Calculations on a Pca2_1 HfO₂ (100) slab in vacuum (6 cation layers) (polar axis c, with 2 × (O replaced by 2 F) on each face per 25 Å² cell) with r2SCAN+rVV10 (remark: not checked against measurements) yield a percentage change from bulk in the separation of cation layers 1 and 2 (labelled from the surface inwards, mean of upper and lower faces) of 1.0 %, a percentage change from bulk in the separation of cation layers 2 and 3 (labelled from the surface inwards, mean of upper and lower faces) of 0.1 % and a percentage change from bulk in the separation of cation layers 3 and 4 (labelled from the surface inwards, mean of upper and lower faces) of 0.1 %.